First-principles data

an H interstitial near the Al2O3/In0.5Ga0.5As(110) interface (6.0 Å into the amorphous Al2O3 from interface 2, the lower (110) face of In0.5Ga0.5As against Al2O3, bonded to 1 O at charge +1, bonded to 2 Al at charge -1) was studied in HISS (remark: one site in one model; shallow levels aren't counted; includes a wider rearrangement of the stack; its depth differs with its charge), where its stable charge with the Fermi level at the VBM of In0.5Ga0.5As equals 1 e and its stable charge with the Fermi level at the CBM of In0.5Ga0.5As equals -1 e.